First-principles data

Task: estimate the DFT-r2SCAN result for the (0001) face of Zr3TiFe8 [R3m].
Answer: surface energy 2.44 J/m2

Task: estimate the DFT-r2SCAN result for the (110) face of Ca4Al6O12S [I-43m] (remark: may be polar).
Answer: surface energy 1.51 J/m2

Task: estimate the DFT-r2SCAN result for the (30-31) face of Tb2PtGe3 [P6/mmm].
Answer: surface energy 1.10 J/m2

Task: estimate the DFT-r2SCAN result for the (001) face of Ag2CdSiTeS3 [Cm].
Answer: surface energy 0.30 J/m2

Task: estimate the DFT-r2SCAN result for the (111) face of TaZn3 [Pm-3m].
Answer: surface energy 2.18 J/m2

Q: What does DFT-r2SCAN give for the (100) surface of CoGa4Al [I4/mcm] (no spin)?
A: The surface energy is 1.06 J/m2.

Q: What does DFT-r2SCAN give for the (10-10) face of NiAs-type manganese monoantimonide?
A: The surface energy is 0.77 J/m2.

Task: estimate the DFT-r2SCAN result for the (10-11) face of YPt2B [P6_222].
Answer: surface energy 1.84 J/m2

Q: What does r2SCAN+rVV10 give for the (101) surface of C4N4S3 [Pbcn]?
A: The surface energy is 0.16 J/m2.

Q: What does r2SCAN+rVV10 give for the (011) surface of SrInI3 [Cmcm]?
A: The surface energy is 0.21 J/m2.

Q: What does DFT-r2SCAN give for the (11-2) face of Ca2Si5N8 [Cc] (remark: may be polar)?
A: The surface energy is 2.13 J/m2.

Q: What does DFT-r2SCAN give for the (100) face of RuSn [P2_13]?
A: The surface energy is 1.39 J/m2.

Q: What does DFT-r2SCAN give for the (010) face of RaSiN2 [Cmce]?
A: The surface energy is 0.45 J/m2.

Q: What does r2SCAN+rVV10 give for the (114) face of Li2BeI4 [I-4] (remark: perhaps lowered by a distortion)?
A: The surface energy is 0.28 J/m2.

Q: What does DFT-r2SCAN give for the (010) face of LiPtZn3 [Cmcm]?
A: The surface energy is 1.09 J/m2.

Q: What does DFT-r2SCAN give for the (111) face of fluorite-type strontium dichloride?
A: The surface energy is 0.23 J/m2.